DFT results

Ag1 Pt1 W1 (P4/nmm, tetragonal), -2.4% biaxial strain in the (001) plane by TM => density of states within about 0.2 eV of the Fermi level 0.483 states/eV per atom, energy relative to the unstrained cell 24.46 meV/atom, mean in-plane stress, positive in tension -9.652 GPa
Ca1 Cu4 Pt1 (P-6m2, hexagonal) by PET-OMAD-S (machine-learned potential) => shear modulus (Hill average) 49.50 GPa, Young's modulus (Hill average) 129.8 GPa, elastic constant C11 164.6 GPa, elastic constant C12 76.67 GPa, elastic constant C13 82.60 GPa, elastic constant C33 230.3 GPa
Au1 I2 In1 (C2/m, monoclinic), -1% uniaxial strain along [100] by HSE => volume 42.3 Å³/atom
calcium dioxide (Immm, orthorhombic) by GGA-PBEsol => calculated band gap 1.90 eV
C2 Ge1 Mg1 Mo4 (P-6m2, hexagonal) by GGA-PBEsol => lowest optical phonon at the zone centre (negative if imaginary) 77.74 cm⁻¹, resistivity from phonons at 300 K (in the basal plane) 22.16 μΩ cm, resistivity from phonons at 300 K (along c) 247.7 μΩ cm, electron-phonon coupling constant λ 0.548, electrons' mean free path at 300 K 4.015 nm
Ir1 La2 Ni2 (Immm, orthorhombic) by GGA-PBEsol => longitudinal speed of sound in a polycrystal 3.648 km/s, transverse speed of sound in a polycrystal 1.430 km/s, elastic Debye temperature 180.8 K
Mo3 Ta1 Ti2 (Cmmm, orthorhombic), +1% uniaxial strain along [100] by r²SCAN => volume 16.1 Å³/atom
Cd1 Pb1 Se4 Sn2 (Pmmm, orthorhombic), +2.25% shear strain between [100] and [010] by LDA => energy relative to the unstrained cell 0.603 meV/atom, shear stress 0.360 GPa